scandium titanium nitride Sc2TiN2 (space group Immm), lattice parameters set to Sc2ZrN2 values
functional: r²SCAN
calculated band gap: 0.00 eV

YSc2AlN4 (space group Cmmm)
functional: GGA-PBEsol
energy of formation: -1.75 eV per atom

AgGa4AlSe8 (space group P-42m)
functional: TM
calculated smallest direct gap: 1.017 eV

Rb2MnI5Br (space group I4mm)
functional: HSE
net moment: 0.33 μB per atom

calcium silver boride CaAg3B (space group P-6m2)
functional: MACE-MPA-0 (machine-learned potential)
remark: without LO-TO splitting
top optical phonon: 311 cm⁻¹

NOV (space group P2_1/c)
functional: TASK
mean electron mass: 2.06 electron masses

Rb2MnCl5Br (space group I4mm)
functional: TASK
remark: doubtful
hole mass (harmonic mean over directions): 1.469 m_e

thallium cadmium fluoride Tl2CdF4 (space group I4/mmm)
functional: HSEsol
remark: without LO-TO splitting
top optical phonon: 422 cm⁻¹

AsGa3InN3 (space group P3m1)
functional: HSE
remark: doubtful: the cell is unstable against strain in DFT
elastic constant C11: 217.0 GPa
elastic constant C12: 102.0 GPa
elastic constant C13: 11.62 GPa
elastic constant C33: 56.87 GPa
elastic constant C44: -28.72 GPa

Nb2WMo intermetallic (space group P4/mmm)
functional: MACE-MPA-0 (machine-learned potential)
bulk modulus: 264 GPa

AsGa5N4 (space group I-4m2)
functional: HSE12s
density of states within about 0.2 eV of the Fermi level: 0.052 states/eV per atom

ZrWMo2 intermetallic (space group Fm-3m)
functional: r²SCAN
lattice constant a: 6.457 Å
density: 11.52 g/cm³
mean distance to the nearest neighbour: 2.796 Å

alumina (Al2O3) (space group R3m), under biaxial strain of +1.5% in the (0001) plane
functional: WC
energy relative to the unstrained cell: 6.723 meV/atom
mean in-plane stress, positive in tension: 7.664 GPa

B19 WIr (space group Pmma), -1.5% biaxial strain in the (010) plane
functional: HSE
calculated band gap: 0.00 eV

magnesium zinc oxide Mg3Zn2O5 (space group C2/m), under biaxial strain of +1.5% in the (010) plane, other dimensions fixed
functional: DSH
calculated smallest direct gap: 6.095 eV

cadmium mercury beryllium sulfide Cd2HgBe2S5 (space group R3m)
functional: r²SCAN
mean electron mass: 0.22 electron masses

MgSc2SeSTe2 (space group P1), on the lattice of MgIn2SeSTe2
functional: r²SCAN
lowest optical phonon at the zone centre (negative if imaginary): 49.07 cm⁻¹
mean electronic relative permittivity: 5.512
long-wavelength refractive index (mean over directions): 2.348

magnesium nickel phosphide MgNiP (space group P-6m2)
functional: GAM
density of states within about 0.2 eV of the Fermi level: 0.435 states/eV per atom
mean Fermi velocity: 6.733 10⁵ m/s

chromium indium boride Cr2InB2 (space group Cmmm)
functional: GGA-PBEsol
density of states within about 0.4 eV of the Fermi level: 0.724 states/eV per atom
shear modulus (Hill average): 97.18 GPa
Young's modulus (Hill average): 250.3 GPa
highest zone-centre vibration of the computed cell: 906.1 cm⁻¹
Poisson's ratio (Hill average): 0.288
longitudinal speed of sound in a polycrystal: 6.573 km/s

Zn5CdO6 (space group R32)
functional: r²SCAN
remark: doubtful: the cell and its end members may not have kept one structure
energy of mixing from CdO and ZnO in the P63/mmc structure: 26.28 meV/atom

HfTaGe (space group P4/nmm)
functional: mBEEF
volume: 17.6 Å³ per atom

CdHg2ZnTeS3 (space group Amm2), +6.75% shear strain between [010] and [001]
functional: GAM
lowest optical phonon at the zone centre (negative if imaginary): 21.29 cm⁻¹

CdCsMgP2Rb (space group Pmm2)
functional: MS-PBEl
energy of mixing from CsRbMg2P2 and CsRbCd2P2 in the P4mm structure: -8.869 meV/atom

rubidium sodium silver oxide RbNa2AgO2 (space group Pnnm), lattice parameters set to RbNa2AuO2 values
functional: GGA-PBEsol
remark: without LO-TO splitting
top optical phonon: 567 cm⁻¹